Simulation summary

formula & space group & system & method & result \\
\hline
Ga$_3$Zr$_8$Si$_5$Te$_8$(001) slab & P$\bar{4}$m2 & - & DFT-PBEsol & work function 4.75 eV \\
Sn5O6 & P21/c & (401) surface & DFT-r2SCAN & surface energy 0.47 J/m2 \\
Gd$_3$Be$_4$ScAl$_4$O$_{16}$ & Pm & - & DFT-HSE06 & calculated least direct gap 6.25 eV \\
TlAgMgHgSe$_4$ & I$\bar{4}$ & neutral point defect V$_\text{Tl}$ & DFT-r2SCAN & change of the net moment by a vacancy 1 μB \\